Calculations on TaWS<sub>3</sub>Se in P3m1 with DFT-PBE (remark: doubtful) yield a density of states within about 0.4 eV of the Fermi level of 0.338 states/eV per atom.

With DFT-PBE, we obtain for a neutral carbon interstitial defect (C<sub>i</sub>) in YSi<sub>2</sub> in P6/mmm (24-atom supercell) a density of states within about 0.4 eV of the Fermi level of 0.456 states/eV per atom.

Calculations on HfZr2TiN4 in Pmm2 with DFT (LDA) yield a density of states within about 0.4 eV of the Fermi level of 0.374 states/eV per atom.

Calculations on tantalum replacing titanium (Ta<sub>Ti</sub>) in HfZrTi<sub>2</sub>Si<sub>8</sub> in Cm (1-in-4 replacement) with DFT-PBE yield a density of states within about 0.4 eV of the Fermi level of 0.323 states/eV per atom.